DFT results

Formula	Case	Functional	Remark	Result
bare CoSi2(111), ending in a Si-Co-Si trilayer	surface Co atom (bonded to 7 Si, and to Cl of the adsorbate; 0.5 Å below the adsorbate-free surface's top heavy atom; one of 2 alike) beside intact adsorbed SnCl4, coverage 0.91 per nm²	r2SCAN ΔSCF on r2SCAN+rVV10 geometries	its lab check passed, but had no case like this; partly dissociated, with a bond stretched by over 18%; at best metastable, as a reacted form is lower	XPS chemical shift of Co 2p3/2 from the substrate component -0.30 eV; initial-state Co 2p3/2 chemical shift referenced to the substrate signal -0.13 eV; ΔBE_final(Co 2p3/2) vs. substrate peak -0.17 eV
bare Co(0001)	surface Co atom (bonded to 9 Co, and to P of the adsorbate; level with the adsorbate-free surface's top heavy atom; one of 3 alike) beside reacted PCl3 (split into P (on Co) and 3 × Cl (on Co)), coverage 1.19 per nm²	RPBE ΔSCF on r2SCAN+rVV10 geometries	its lab check passed, but had no case like this; other products may be lower; about the mean of a spin-split line	XPS chemical shift of Co 2p3/2 from the substrate component -0.06 eV